Crystal & Space group & Case & Functional & Result \\
\hline
Ta3W2Ru5 & P2/m & -1% equibiaxial strain in (001) & DFT (PBE) & longest Ru–X distance (X = first-shell neighbor) 3.182 Å; strain component in the direction normal to (001) 1.104 % \\
BaSrRu2O6 & Imm2 & +2% biaxial strain in the (001) plane & DFT-LDA & longest Ru–X distance (X = first-shell neighbor) 2.002 Å; strain component in the direction normal to (001) -1.769 % \\
Nb2WRuO8 & Cmm2 & +2% equibiaxial strain in (001) & DFT (PBE) & longest Ru–X distance (X = first-shell neighbor) 2.089 Å; strain component in the direction normal to (001) -1.569 % \\
RbRu2Ge2 & Fddd & +1% equibiaxial strain in (100) & DFT (PBE) & longest Ru–X distance (X = first-shell neighbor) 2.459 Å; strain component in the direction normal to (100) -1.362 % \\